Formula	Space group	System	Method	Remark	Equilibrium E_a for Ta-vacancy-assisted diffusion from the ground-state site, Ta-rich [eV]	Equilibrium activation energy for diffusion by the Ta vacancy mechanism, relative to its most stable site (N-rich limit) [eV]
Ta2N	P-31m, no. 162	sodium impurity atoms dissolved, Δμ_i ≤ 0 and vacancy E_f ≥ 0 as the only bounds on the rich limits, no limits from other compounds	RPBE on r²SCAN geometries	the same calculation in r2SCAN missed its lab check	5.82	4.64